Simulation summary

When CH5B9Br5Cs (space group P4/nmm) is calculated with r2SCAN+rVV10, the elastic stiffness constant C11 is 17.1 GPa, the elastic stiffness constant C12 is 9.2 GPa, the elastic stiffness constant C13 is 10.3 GPa, the elastic stiffness constant C33 is 15.8 GPa, the elastic stiffness constant C44 is 8.4 GPa and the elastic stiffness constant C66 is 8.3 GPa. We ran r2SCAN+rVV10 on Ba4Br2IP (space group P2/m) and found that its atomic volume is 37.2 Å³/atom. We ran r2SCAN meta-GGA on IrPtSc2 (space group P4/mmm) and found that its DOS at the Fermi level (SOC included) is 0.43 per eV per atom and its atomization energy per atom with SOC is 6.06 eV per atom. We ran r2SCAN meta-GGA on Ca2N2Rh (space group I4/mmm) and found that its density of electronic states at ε_F is 0.56 per eV per atom.